First-principles data

Formula, Space group, Case, measured, Theory, Remark, Result
"a free-standing (01-12) film of 5 cation layers cut from α (corundum, R-3c) Al2O3", -, "indexed on a 4.8 × 4.8 × 13.0 Å cell, bare", -, r2SCAN+rVV10, not checked against measurements, mean cation–O bond length for 3-coordinate O on the lower-vacuum-level side 1.85 Å; ⟨q_Bader⟩ of O bound to 3 cations at the lower-E_vac surface -1.65 e; mean cation–O bond length for 4-coordinate O on the lower-vacuum-level side 1.93 Å; ⟨q_Bader⟩ of O bound to 4 cations at the lower-E_vac surface -1.68 e
quartz (SiO₂), "P3₂21, trigonal", "complex formed by a P dopant on a Si site and an O vacancy defect, defect charge +1, C1 point symmetry", -, HSE06 at r2SCAN's lattice, -, ⟨d(P–O)⟩ over 3 O neighbors of the defect P 1.551 Å
Rh(331) surface, "Fm3̄m, cubic", "stepped surface with (111) terraces, unreconstructed", "Rh (fcc, Fm-3m): work function = 4.75 eV (polycrystal)", r2SCAN+rVV10 on rescaled PBEsol geometries, not checked against measurements, WF 4.81 eV
reaction Ru(CH3)Cp(CO)2(g) + 14 N2O(g) → Ru(s) + 8 CO2(g) + 4 H2(g) + 14 N2(g), -, -, -, ωB97M(2) with measured sublimation enthalpies, the same calculation in ωB97M-V missed its lab check, ΔH_r at 298 K -42.08 eV
In-Zn-O in the amorphous phase (In:Zn at. ratio 1:2), -, "H atom (of a hydroxyl; nearest O at 0.976 and 1.74 Å; its O has Zn at 1.94 Å (which has 4 O), In at 2.33 Å (4 O), In at 2.47 Å (7 O)) at interstitial H (charge -1; as a hydroxyl; nearest metals Zn at 2.4 Å, Zn at 2.5 Å, In at 2.6 Å, In at 2.6 Å and In at 2.8 Å)", -, DFT-r2SCAN, "such values missed their lab check, which had only other elements; a learned potential made the glass; it may ionize in a larger cell; metals trap two of the electrons, and in HSE06 such forms are almost never as stable as charge +1; includes a lasting rearrangement of the glass", C_Q(²H) 0.246 MHz; asymmetry parameter η of the electric field gradient tensor 0.06
a-HfO₂ with a surface OH coverage of 6.7 per nm², -, "reaction O-[C3H9Si]* + MoCl5 → O-MoCl4* + [C3H9Si]Cl at a full inhibitor layer of (dimethylamino)trimethylsilane (bound by SiMe3(NMe2) + H* → SiC3H9* + C2H7N; 2.5 per nm²), 1.19 nm² periodic slab model", -, optB88-vdW//r2SCAN+rVV10, not checked against measurements; one patch of a glass that a learned potential made; other bonds change too, "energy of the adsorbed products relative to the separated reactants -1.56 eV; ΔE, separated reactants → separated products -0.88 eV"
LuPdAl, P-62m, r2SCAN structure, -, DFT-PBEsol, -, ⟨v_F⟩ 5.18 ×10⁵ m/s
polar orthorhombic (Pca21) Hf0.5Zr0.5O2 with Gd on 3.12% of the cation sites and Ta on 3.12% of the cation sites, -, "stress-free, one quasi-random Hf15Zr15GdTaO64 cell, uniform polarization reversal with oxygen crossing the cation planes, through Pbcm", -, DFT-PBEsol, not checked against measurements, "polarisation switching barrier 148.6 meV per formula unit; ΔE between final and initial polarization states, E_final − E_initial, with dopants kept on their original sites 0.7 meV per formula unit; half of the polarisation reversal 2P_s along the c-axis 67.0 μC/cm²"